Within r2SCAN with HSE06 band edges, LaRu2 on AlP(110) (remark: this method failed its lab check) is found to have an electron barrier of 0.39 eV and a hole barrier of 1.87 eV. the interface between Mo (110) and C (111) (diamond type) was studied in r2SCAN+rVV10 with HSE06 band edges, where its electron barrier equals 4.15 eV. Within r2SCAN+rVV10 with HSE06 band edges, the interface between Au (111) and trigonal boria-structured B$_{2}$O$_{3}$ (01$\bar{1}$1) is found to have an electron barrier of 3.84 eV. Within r2SCAN with HSE06 band edges, a film of BeCo on β-Ga$_{2}$O$_{3}$ (100) (remark: this method failed its lab check) is found to have an electron barrier of -0.01 eV and a hole barrier of 4.20 eV. an a-B$_{0.6}$Hf$_{0.4}$O$_{1.7}$/4H-SiC gate stack was studied in r2SCAN with hybrid band edges (remark: a learned potential made the glass; this method failed a lab check: barrier for electrons), where its electron barrier equals 1.904 eV. Within r2SCAN+rVV10 with HSE06 band edges, the interface between Re (0001) and HfO$_{2}$ ($\bar{1}$11) (baddeleyite type) is found to have an electron barrier of 1.98 eV. Within r2SCAN+rVV10 with HSE06 band edges, the interface between NiAl (110) and Sr-terminated orthorhombic perovskite-structured SrZrO$_{3}$ (101) is found to have an electron barrier of 1.14 eV. the Al (100)/arsenene monolayer junction was studied in r2SCAN+rVV10 with HSE06 band edges (remark: this method failed a lab check: a barrier's change between two contacts, against spectra), where its electron barrier equals 0.827 eV and its hole barrier equals 1.278 eV. a film of Eu on Cd$_{2}$SeTe (001) was studied in r2SCAN with HSE06 band edges (remark: this method failed a lab check: a barrier's change between two contacts on one III–V crystal; this method failed a lab check: a barrier's change between two nitrides or other such compounds on Si or Ge), where its electron barrier equals -0.53 eV and its hole barrier equals 1.63 eV. Within r2SCAN+rVV10 with HSE06 band edges, BaTiF$_{6}$ (11$\bar{2}$0) covered by YH$_{2}$ (111) (remark: this method failed a lab check: a barrier's change between two metals on one substrate) is found to have an electron barrier of 0.46 eV and a hole barrier of 6.17 eV. CuPd(110) on Al2O3(0001) (corundum structure) was studied in r2SCAN+rVV10 with HSE06 band edges, where its electron barrier equals 5.25 eV. the interface between Ni (111) and rhombohedral trifluoride-structured AlF$_{3}$ (10$\bar{1}$0) was studied in r2SCAN+rVV10 with HSE06 band edges, where its electron barrier equals 2.80 eV. Within r2SCAN with HSE06 band edges, a film of Ag on Cd$_{2}$SeTe (001) (remark: this method failed a lab check: a barrier's change between two contacts on one III–V crystal; this method failed a lab check: a barrier's change between two nitrides or other such compounds on Si or Ge) is found to have an electron barrier of 0.09 eV and a hole barrier of 1.01 eV. InS (100) covered by TiAlN$_{2}$ (001) [rock salt (100)] was studied in r2SCAN+rVV10 with HSE06 band edges (remark: this method failed a lab check: a barrier's change between two metals on one substrate), where its electron barrier equals 0.48 eV and its hole barrier equals 1.41 eV. Within r2SCAN+rVV10 with HSE06 band edges, Ba$_{5}$Ta$_{4}$O$_{15}$ (0001) covered by Al (111) (remark: this method failed a lab check: a barrier's change between two metals on one substrate) is found to have an electron barrier of 0.45 eV and a hole barrier of 3.90 eV. the interface between Ir (001) and ZrO$_{2}$ (111) (baddeleyite type) was studied in r2SCAN+rVV10 with HSE06 band edges, where its electron barrier equals 1.86 eV.